Compound	System	Functional	Remark	Barrier height measured from the adsorbed state [eV]	Apparent activation energy relative to the separated reactants [eV]
TiN(111), with a full layer of F in the places of the next N	reaction F* + MoCl5 → Cl* + MoFCl4, 0.93 nm² cell	RPBE//r2SCAN+rVV10	r2SCAN+rVV10 missed its lab check on barriers; an approximate top, which may be no true saddle	1.79	1.93
chlorinated m-HfO2(-111) (2.3 terminal Cl/nm², 6.9 bridging Cl/nm²)	reaction Cl* + Hf(NMe2)4 → NMe2* + HfCl(NMe2)3 (Hf(NMe2)4 = tetrakis(dimethylamido)hafnium), 1.31 nm² cell	HSE06-D3(BJ)//r2SCAN+rVV10	r2SCAN+rVV10 missed its lab check on barriers; a lower path may exist; includes the strain of a crowded layer	1.54	0.62
methylated amorphous SiO2 (a model of SiOCH), with 2.8 Si-CH3 and 1.4 OH per nm², carrying the product of O-H* + Mo(PhEt)2 → O-Mo(PhEt)(PhEt·H)*	reaction Mo(PhEt)(PhEt·H)* + H2 → Mo(PhEt·H)(H2)* + PhEt (with the co-reactant's H-H bond parted), 1.45 nm² cell	optB88-vdW//r2SCAN+rVV10	not checked against measurements; a lower path may exist; an approximate top, which may be no true saddle; its electronic state is in doubt; one patch of a glass that a learned potential made; the precursor's own reaction is doubtful; the slab may have a lower form	1.15	1.05